Dy4GeSe3 (space group I4/mmm) by r²SCAN (remark: 98% if the elements aren't told apart) → share of the equilibrium shape on its main form of face 66 %
BiMg$_{2}$O$_{2}$(PO$_{4}$) (space group Cmcm), (2 0 1) face by r2SCAN+rVV10 → surface energy 1.2 J/m²
Nb$_{3}$VO$_{8}$ (space group Cmmm) by r2SCAN+U → shear modulus 98 GPa, Young's modulus 257 GPa
NaBeMnF5 (space group C2/c) by r2SCAN+U → largest atomic moment 4.16 μB, magnetisation 0.00 T, lead of parallel spins over the best other order -9 meV per magnetic atom
Ag16Ga8B8Se31S (space group P1) by HSE06 → calculated band gap with spin-orbit coupling 1.91 eV, density 5.73 g/cm³, energy above competing phases 28 meV/atom
Hf2TiSi2 (space group P4/mbm) by r²SCAN → density 8.92 g/cm³, energy above competing phases 28 meV/atom, cohesive energy 6.22 eV/atom, states at Fermi level 0.37 per eV per atom
Zr$_{4}$ON$_{3}$ (space group Cmmm) by r²SCAN → volume 12 Å³ per atom
(1 0 0) spinel sodium molybdate surface by r²SCAN (remark: may be polar) → surface energy 1.4 J/m²
Y$_{3}$ScO$_{6}$ (space group Ia$\bar{3}$), carriers: electrons by HSE06 → least vertical distance from the electrons' band to the next, near its edge, in HSE06, up to 5 eV 0.64 eV
Au$_{7}$ZnAl$_{2}$ (space group I4/mmm) by r²SCAN → shear modulus 22 GPa, Young's modulus 61 GPa
(1 0 1) Mg$_{4}$Te$_{3}$S surface (space group Pmm2) by r²SCAN → surface energy 0.5 J/m²
ZrTaN$_{3}$ (space group Pnma) by r²SCAN → net magnetic moment 0.0 μB per atom